cubic Hf$_{3}$ScN$_{4}$ in Pm$\bar{3}$m was studied in SCAN+rVV10, where its density of electronic states g(E) within roughly 0.4 eV on either side of the Fermi level equals 0.265 states/eV per atom.
the tetragonal CuRhHf$_{4}$(101) surface in P4/mmm (12.2 Å film) was studied in WC, where its theoretical bandgap equals 0.00 eV.
the hexagonal Al$_{3}$PdSc$_{3}$Si$_{2}$(10$\bar{1}$0) surface in P$\bar{6}$2m (17.1 Å film) was studied in DFT (PBEsol), where its density of electronic states g(E) within roughly 0.2 eV on either side of the Fermi level equals 0.392 states/eV per atom.
Within HSE06 hybrid DFT, the hexagonal GaCoY(10$\bar{1}$0) surface in P$\bar{6}$2m (17.9 Å film) (remark: doubtful: it includes the strain energy of another functional's geometry) is found to have an E$_{surf}$ of 1.50 J/m^2.
Within HSE06 hybrid DFT, vanadium incorporated on the Ti sublattice (site 3 of 3) in monoclinic ordered MgHf$_{0.5}$Ti$_{1.5}$O$_{5}$ in Cm (11.1% V) is found to have a theoretical maximum gap around the Fermi energy of 3.524 eV, a theoretical highest occupied to lowest unoccupied eigenvalue gap of 3.524 eV, a total spin magnetic moment of the cell of 1 Bohr magnetons and a largest atomic spin magnetic moment of 0.801 Bohr magnetons.
the orthorhombic SrBa$_{2}$Cl$_{6}$(100) surface in Immm (10.1 Å film) was studied in HISS, where its theoretical bandgap equals 6.54 eV.
Within HSE06 hybrid DFT, the tetragonal Ir$_{5}$Ti$_{4}$Sc(101) surface in P4/mmm (8.7 Å film) (remark: doubtful) is found to have a density of electronic states g(E) within roughly 0.2 eV on either side of the Fermi level of 0.386 states/eV per atom.
Within WC, the tetragonal AlAu$_{3}$Pd$_{4}$(100) surface in I4/mmm (4.1 Å film) (remark: doubtful: it includes the strain energy of another functional's geometry) is found to have an E$_{surf}$ of 1.69 J/m^2.
Within DFT (PBEsol), the (001) surface of Y2Al3Si2 in C2/m (12.9 Å film) is found to have a theoretical bandgap of 0.00 eV.
Within SevenNet-0 (machine-learned potential), orthorhombic Ni$_{2}$Cu$_{2}$AuZr in Imm2 is found to have a G$_{VRH}$ of 46.23 GPa, an E$_{VRH}$ of 126.0 GPa, a maximum zone-centre vibrational frequency of the computational cell of 317.8 cm^-1, an excess enthalpy over a mechanical mixture of F$\bar{4}$3m ZrAuCu$_{4}$ and F$\bar{4}$3m ZrAuNi$_{4}$ of -18.36 meV per atom, a VRH Poisson's ratio of 0.363 and a longitudinal acoustic velocity (polycrystalline average) of 4.488 km/s.
Within HSE06 hybrid DFT, the tetragonal PdTa(110) surface in P4/nmm (4.6 Å film) is found to have a theoretical bandgap of 0.00 eV.
Zn substituting for Al in CoGa4Al in I4/mcm (1 in 4) was studied in DFT (PBEsol), where its substitution energy E$_{sub}$ equals 0.41 eV.